First-principles data

According to r2SCAN, phosphorus substituting for oxygen (site 1 of 2) in InYO3 in R32 (1 in 18) has a total magnetic moment per cell of 1 μ_B and a maximum atom-resolved spin moment of 0.479 μ_B.
At the PBEsol level, N substituting for O (4-fold site) in LiMnVO4 in Cmcm (6.25% N) (remark: not the ground state) shows a total magnetic moment per cell of 19 μ_B and a maximum atom-resolved spin moment of 3.735 μ_B.
According to r2SCAN, chlorine substituting for oxygen in tetragonal scheelite VBiO4 in I41/a (12.5% Cl) has a total magnetic moment per cell of 1 μ_B.
At the PBE level, C substituting for N (next to 3 Ga and 1 Sc) in Ga2ScN3 in P63mc (1 in 24) shows a total magnetic moment per cell of 1 μ_B and a maximum atom-resolved spin moment of 0.406 μ_B.
At the PBE level, manganese substituting for zinc (site 2 of 2) in Zn4CdMgO6 in Pmm2 (1 in 8) shows a total magnetic moment per cell of 4.938 μ_B and a maximum atom-resolved spin moment of 4.595 μ_B.
At the r2SCAN level, neutral interstitial copper in ordered Hf0.5Zr0.5NI in R3m (24-atom cell) (remark: doubtful: the moment doesn't fit the electron count, so bands are partly filled on this k-mesh) shows a total magnetic moment per cell of 0.556 μ_B and a maximum atom-resolved spin moment of 0.066 μ_B.
According to PBE, carbon substituting for nitrogen (6-fold site) in TaLaN2O in Fmmm (6.25% C) (remark: doubtful: the moment doesn't fit the electron count, so bands are partly filled on this k-mesh) has a total magnetic moment per cell of 0.778 μ_B and a maximum atom-resolved spin moment of 0.248 μ_B.
According to PBE+D3(BJ), a neutral gallium-on-arsenic antisite defect in Ga2NAs in P-4m2 (32-atom cell) (remark: doubtful: the moment doesn't fit the electron count, so bands are partly filled on this k-mesh) has a total magnetic moment per cell of 0.649 μ_B and a maximum atom-resolved spin moment of 0.192 μ_B.
According to r2SCAN+D3(BJ), phosphorus substituting for selenium (site 3 of 3) in Sn2TiSe6 in P-3m1 (1 in 24) (remark: doubtful: the moment doesn't fit the electron count, so bands are partly filled on this k-mesh) has a total magnetic moment per cell of 0.785 μ_B and a maximum atom-resolved spin moment of 0.205 μ_B.
At the PBE0 level, silver substituting for zinc (site 2 of 5) in Zn5MgO6 in P3m1 (1 in 15) (remark: doubtful) shows a total magnetic moment per cell of 1 μ_B.
At the r2SCAN level, phosphorus substituting for selenium (next to 3 Cd and 1 Zn) in ordered Cd0.5Zn0.5Se in P3m1 (1 in 18) (remark: doubtful: the moment doesn't fit the electron count, so bands are partly filled on this k-mesh) shows a total magnetic moment per cell of 0.505 μ_B and a maximum atom-resolved spin moment of 0.107 μ_B.
According to PBEsol+D3(BJ), indium substituting for germanium in β-Ge3N4 (1 in 12) (remark: doubtful) has a total magnetic moment per cell of 0.002 μ_B and a maximum atom-resolved spin moment of 0.000 μ_B.